First-principles data

1. (OH + H)/Ge(100)-(2×1) (one pair per dimer, all OH on one side of the row), Si atom (in ClH2Si; bonded to 2 H and Cl, and to O of the surface) of the adsorbed product of the step O-H* + SiH2Cl2 → O-SiH2Cl* + HCl, surface concentration Γ = 0.78 nm⁻²: r²SCAN ΔSCF on r²SCAN+rVV10 geometries (remark: its lab check passed, but had no case like this; the product may have lower forms) Si 2p3/2 BE (vs. E$_{vac}$ of the adsorbate-free surface, one-point calibration to experiment) 106.67 eV